DFT results

Ag on Mg's site in MgO (Fm-3m) (charge 0, spin 1/2, about D4h symmetry) was studied in HSE06, where its sum of Ag atomic spin populations equals 0.51 electrons, its sum of Mg atomic spin populations equals 0.00 electrons and its sum of O atomic spin populations equals 0.49 electrons.